Simulation summary

Formula	Space group	Case	Theory	Mean surface excess energy per unit area [J m⁻²]	Occupied surface-state energy referenced to the valence band top [eV]	E_CBM − ESS (lowest unoccupied surface state) [eV]	Isotropic part of the mean tensile surface stress [N/m]
(10-17)-oriented MgCdO2 surface	R-3m, no. 166	terminated by half a plane of O, with Mg beneath and, on the other side, terminated by half a plane of O, with Cd beneath	DFT (r2SCAN)	1.24	0.54	0.31	1.6